Simulation summary

Compound  Symmetry  System  Theory  Remark  Isotropic ⁵⁷Fe hyperfine coupling a [MHz]  Axial ⁵⁷Fe hyperfine coupling b (A∥ = a + 2b) [MHz]
rutile GeO2  P42/mnm  Fe on Ge's site, charge +1, spin 3/2, about D2h symmetry, nucleus: Fe with 6 O at 1.84 to 1.88 Å, part of the defect and with the most spin  DD-PBE0 on HSE06 geometries  transition-metal guests' couplings missed their lab check; the orbital term is left out, and may be large  -14.4  0.90
diamond-cubic Ge  Fd-3m  interstitial Fe, at the measured lattice, charge +1, spin 3/2, about C3v symmetry, nucleus: Fe with 10 Ge at 2.52 to 2.92 Å, part of the defect and with the most spin  PBEsol on HSE06 geometries  transition-metal guests' couplings missed their lab check; the orbital term is left out, and may be large  -11.3  1.50